First-principles data

We ran r2SCAN molecular dynamics on the recoil ejection of H from the surface of Si(100)-(2×1), with one H on each dimer atom (kick 50° from the outward normal at a random open azimuth to the H atom, which has 1 H-Si bond to the surface and is outermost, 1.18 nm² cell at 0 K, one trajectory after a recoil of 4.711 eV) and found that its max. H restoring force is 2.57 eV/Å, its H rise at F_max is 0.39 Å, its outgoing angle θ_out measured from the normal as the H gets clear of the surface is 76 degrees, its tangential kinetic energy of the hydrogen atom as it breaks free of the surface is 1.07 eV, its slab kinetic energy as the H atom clears the surface is 0.03 eV and its largest displacement of any substrate atom when the hydrogen atom breaks free of the surface is 0.09 Å.